DFT results

tetragonal Ti2CS2 (space group I4/mmm), biaxial ε_∥ = -0.5%, (001) plane / PBE+D3(BJ) / strain energy 0.919 meV/atom / average of the two in-plane principal stresses (tension taken as positive) -1.825 GPa
rutile MgF2, biaxial ε_∥ = -1.5%, (001) plane / HSE06@PBE / computed lowest direct band-gap energy E_dir 9.208 eV [lab value: unstrained MgF2 (P42/mnm): band gap = 12.0 eV]